Within r²SCAN-D4/SMD//B3LYP-D4, the aqueous oxidation of the Ge-Si bond of Ge(OH)3-SiH3 (a cluster model of SiGe) by H2O2 with HCl (3 further explicit waters, etchant at 1 mol/L, its parts already together, multistep oxidation) (remark: this method missed its lab check; no saddle was found, so a constrained structure stands in for it) is found to have a Gibbs energy of the first transition state relative to the separated reactants (Si-O forms, Ge-Si breaks and H transfer, 25 °C) of 31.6 kJ/mol and a ΔG(separated reactants → Si-O cleavage TS3) at 25 °C of 20.1 kJ mol⁻¹. Within ωB97M-V/C-PCM//B3LYP-D4, the Si-Ge bond-breaking step in wet etching of SiGe (modeled by the Si(OH)3-Ge(SiH3)3 cluster) by liquid water (in neat water with 3 additional explicit waters, associative route) (remark: this method missed its lab check; in ωB97M-V/SMD it lies below a neighboring minimum, so is no barrier from that side) is found to have a free energy of the Si–O bond-forming transition state TS1 relative to the isolated reactants at 25 °C of 55.7 kJ mol⁻¹ and a G(TS3, H transfer) − G(isolated reactants) at 25 °C of 40.3 kJ mol⁻¹. Si-Ge bond oxidation in an aqueous medium with HO2⁻ as the oxidant (SiGe represented by a Si(OH)3-Ge(GeH3)3 cluster) (1 M etchant, +3 explicit H2O, multi-step oxidation) was studied in ωB97M-V/SMD//B3LYP-D4 (remark: this method missed its lab check), where its free energy of the Si–O bond-forming transition state TS1 relative to the isolated reactants at 25 °C equals 14.2 kJ mol⁻¹, its free energy ΔG of the reaction intermediate referenced to infinitely separated reactants (adduct, 25 °C) equals -9.2 kJ mol⁻¹, its Gibbs energy at 25 °C of the 2nd TS (forming bond Ge–O, breaking bonds Si–Ge and O–O, one hydrogen transfer) minus that of the separated reactants equals 5.5 kJ mol⁻¹ and its relative Gibbs energy of the post-reaction complex (25 °C, separated reactants as zero) equals -456.5 kJ mol⁻¹. Ge-H cleavage, GeH(SiH3)2-H cluster for SiGe, OH⁻ with N(CH3)4⁺, aqueous (with 3 extra waters treated explicitly, 1 mol L⁻¹ preassembled etchant, direct pathway involving no adduct) was studied in PBE0-D3(BJ)/SMD//B3LYP-D4 (remark: this method missed its lab check; no saddle was found, so a constrained structure stands in for it), where its G_rel of the first TS (Ge-O forming, Ge-H breaking) at 25 °C, referenced to the free reactants equals 130.6 kJ mol⁻¹. Within LC-ωPBE-D3(BJ)/SMD//B3LYP-D4, the aqueous cleavage of the Si-H bond of Si-H at a corner of a ten-atom cage cut from silicon and capped with H, as on a (111) face (a cluster model of silicon) by water (helped by H3PO4) (1 M etchant, 3 more waters treated explicitly, associative channel) (remark: this method missed its lab check; in ωB97M-V/SMD it lies below a neighboring minimum, so is no barrier from that side) is found to have a free energy of TS1 (Si–O formation with H transfer) relative to the isolated reactants at 25 °C of 151.5 kJ mol⁻¹. Within PBE0-D3(BJ)/SMD//B3LYP-D4, the aqueous cleavage of the Ge-O bond of GeF3-OSiH3 (a cluster model of SiGe's oxide) by acid hydrolysis with H3O⁺ (3 further explicit waters, etchant at 1 mol/L, associative path) (remark: this method missed its lab check; no saddle was found, so a constrained structure stands in for it) is found to have a free energy of TS1 (Ge–O formation with H transfer) relative to the isolated reactants at 25 °C of 37.9 kJ mol⁻¹. Within ωB97M-V/C-PCM//B3LYP-D4, the aqueous oxidation of the Si-Si bond of Si(OH)3-Si(OH)3 (a cluster model of silicon) by H2O2 (3 further explicit waters, etchant at 1 mol/L, multistep oxidation) (remark: this method missed its lab check; in ωB97M-V/SMD it lies below a neighboring minimum, so is no barrier from that side) is found to have a free energy of TS1 (Si–O formation with H transfer) relative to the isolated reactants at 25 °C of 75.0 kJ mol⁻¹. the aqueous oxidation of the Si-Si bond of SiH2(NH2)-SiH3 (a cluster model of silicon-rich nitride) by peracetic acid (3 further explicit waters, etchant at 1 mol/L, multistep oxidation) was studied in LC-ωPBE-D3(BJ)/SMD//B3LYP-D4 (remark: this method missed its lab check; no saddle was found, so a constrained structure stands in for it), where its free energy of the Si–O bond-forming transition state TS1 relative to the isolated reactants at 25 °C equals 22.5 kJ mol⁻¹.